Simulation summary

Calculations on La,V-codoped polar orthorhombic HfO2 (Pca2₁) with 9.38% La and 9.38% V on the cation sites (zero stress, one Hf26La3V3O64 SQS supercell, coherent switching path through the t-phase) with PBEsol (remark: not checked against measurements; the polar phase is strongly distorted) yield an energy difference between the reversed and initial states at fixed dopant positions of 18.8 meV per formula unit and a ½ΔP on switching, c-axis component of 35.4 μC/cm².

With rev-vdW-DF2, we obtain for the reaction AlI3* → AlI2* + I* on Al-terminated Al3Ta(110) precovered with 17.2 Al per nm² (1.4 nm² cell) a TS Al···I distance (bond cleavage) of 3.16 Å, a transition-state imaginary-mode wavenumber with immobile slab atoms, sign dropped of 10 cm⁻¹, a net adsorbate charge at the transition state from Bader analysis of -1.09 e and a ZPE difference between transition state and initial state of -0.01 eV.

Calculations on the reaction ZrCl2* + 2 F* → Zr vacancy + ZrF2Cl2(g) at a top Zr atom (originally bonded to 6 F; already out on the surface, 6.4 Å from its lattice site) on fluorinated (-111)-oriented slab of monoclinic ZrO2 with 18.0 × 10¹⁴ fluorine atoms per cm² (1.33 nm² cell of a rebuilt version of the surface) with RPBE//r2SCAN+rVV10 (remark: not checked against measurements; the surface has many rebuilt forms, and lower ones may exist; the surface is metastable, as it has a lower form) yield an etch product desorption energy of 0.72 eV.

With LAK on r2SCAN geometries, we obtain for Zn2SnO4 (P4122) with 6.25% of the Zn sites occupied by Ge (1.5×10²¹ cm⁻³) (periodic supercell, dopant charge state q = 0, site next to 4 O, undoped r2SCAN cell parameters, site point group 2, SOC not included) (remark: not checked against measurements; another form is close in energy, and other methods may prefer it; one dopant per cell can't show mixed charge states) a number of free carriers per dopant atom in the host bands of 0.00.